DFT results

r²SCAN+rVV10 gives monoclinic Ba3Ga2Se6 (C2/c) a magnetic moment of 0.00 μ_B/atom.
DFT-r2SCAN gives triclinic W2Sb3O9(BO3) (P1) a formation energy from the elements of -1.94 eV/atom.
DFT-r2SCAN predicts that NaLi3SiO4 (P42) has a high-frequency relative permittivity of 2.48, a lowest optical phonon frequency of 36 cm^-1, a max. Gamma-point phonon frequency (incl. LO/TO splitting) of 1016 cm^-1 and a dielectric factor 1/ε∞ − 1/ε0 in the Fröhlich coupling of 0.294.
linear response in PBEsol predicts that La2ThIn (P4/mmm) has an EPC constant λ of 1.39.
a calculation of effective masses (r²SCAN on HSE06+D3's structure, without spin-orbit coupling) predicts that monoclinic ordered Hg0.5Zn0.5I2 (P2_1/m) has a lowest hole effective mass in any crystal direction of 0.67 mₑ, a largest principal effective mass of holes of 1.41 mₑ, a VB1–VB2 splitting at the VBM of 0.02 eV, a minimum energy separation to the next conduction band for states near the CBM of 0.54 eV, a smallest separation ΔE_min to the next band for near-edge hole states of 0.00 eV and an energy separation between the CBM and the opposite-spin conduction band edge of 0.00 eV.
DFT-r2SCAN predicts that monoclinic NaNbSiO5 (Cc) has a ρ of 3.80 g/cm3, an energy relative to the most stable decomposition products of -11 meV atom⁻¹ and an atomisation energy per atom of 6.15 eV/atom.
DFT-r2SCAN predicts that tetragonal Pd5HgAs (P4/mmm) has a magnetic moment of 0.00 μ_B/atom.
r²SCAN+rVV10 gives orthorhombic RbCuSe (Cmcm) a calculated minimum direct band gap of 1.78 eV.